DFT results

[PBEsol+D3(BJ)] Cs4Au6S5 (P31m), +3% (0001) biaxial strain (remark: doubtful: it relaxed to a cell whose proportions differ from the given one's by over 8%): hole mass (harmonic mean over directions) = 1.329 m_e, energy relative to the unstrained cell = 6.010 meV/atom, mean in-plane stress, positive in tension = 1.142 GPa
[PBEsol] In2GaAlP4 (I-4), -1% biaxial strain in the (100) plane: hole mass (harmonic mean over directions) = 0.228 m_e, energy relative to the unstrained cell = 1.618 meV/atom, mean in-plane stress, positive in tension = -1.127 GPa
[PBE] Cu2InAlO4 (P2/m): hole mass (harmonic mean over directions) = 1.213 m_e
[WC] InGa2AlO6 (R3), -1.5% (0001) biaxial strain (remark: doubtful): hole mass (harmonic mean over directions) = 1.421 m_e
[PBE+D3] InGa3AlAs5 (C2), C2 order with 50% unlike pairs: hole mass (harmonic mean over directions) = 0.093 m_e
[rev-vdW-DF2] Sn2SeTe (Pmn21) (remark: doubtful: the gap is so narrow that the bands may be inverted): hole mass (harmonic mean over directions) = 0.201 m_e
[r²SCAN] CsFeS2 (Immm), +0.5% uniaxial deformation along [010]: hole mass (harmonic mean over directions) = 1.370 m_e, largest spin moment on one atom = 3.269 μB, energy relative to the unstrained cell = 0.089 meV/atom, uniaxial stress, positive in tension = 0.188 GPa
[GFN1-xTB (tight binding)] hexagonal boron nitride, -1.5% (0001) biaxial strain (remark: doubtful): hole mass (harmonic mean over directions) = 1.216 m_e
[PBE+D3(BJ)] Na2H2OSe (Pm), pressure: 12 GPa: hole mass (harmonic mean over directions) = 0.694 m_e
[PBEsol] LuGa3O6 (Cm): hole mass (harmonic mean over directions) = 0.993 m_e
[PBE] GaAlN2 (P3m1), -1% uniaxial deformation along [1-100]: hole mass (harmonic mean over directions) = 0.606 m_e, energy relative to the unstrained cell = 1.075 meV/atom, uniaxial stress, positive in tension = -2.978 GPa
[MS2] In2VPO8 (Amm2), +3.6% (001) biaxial strain: hole mass (harmonic mean over directions) = 1.619 m_e
[PBEsol] bismuth trisulfide (Bi2S3), two-dimensional crystal: hole mass (harmonic mean over directions) = 0.907 m_e
[PBE+D3] GeSiAs2Cl2 (C2) (remark: doubtful): hole mass (harmonic mean over directions) = 0.810 m_e
[PBE+D3(BJ)] β-disodium disulfide: hole mass (harmonic mean over directions) = 0.964 m_e
[PBEsol] In2GaAlO6 (R3): hole mass (harmonic mean over directions) = 1.868 m_e
[revPBE+D3(BJ)] Cs2LiInCl6 (P4/mmm): hole mass (harmonic mean over directions) = 1.847 m_e
[PBE] Lu2ZnS4 (Fd-3m), lattice parameters set to Lu2CdS4 values: hole mass (harmonic mean over directions) = 0.459 m_e, shear modulus (Hill average) = 30.58 GPa, Young's modulus (Hill average) = 75.93 GPa, elastic constant C11 = 84.61 GPa, elastic constant C12 = 31.10 GPa
[LDA] MgCdZn2O4 (P4mm) (remark: doubtful): hole mass (harmonic mean over directions) = 0.675 m_e
[PBE] Rb2SrPbBr6 (P2_1/c): hole mass (harmonic mean over directions) = 0.509 m_e
[PBEsol] GeSi2N4 (Cc), (001) plane strained biaxially by -3%, remaining dimensions unchanged (remark: doubtful): hole mass (harmonic mean over directions) = 1.253 m_e
[r²SCAN] zircon-type scandium orthophosphate, +0.75% uniaxial deformation along [110] (remark: doubtful): hole mass (harmonic mean over directions) = 2.481 m_e
[PBE] BiIn3O6 (R3), +2.4% (11-20) biaxial strain (remark: doubtful): hole mass (harmonic mean over directions) = 2.521 m_e
[PBE+D4] CdZn3O4 (I-42m), lattice parameters set to MgZn3O4 values: hole mass (harmonic mean over directions) = 0.229 m_e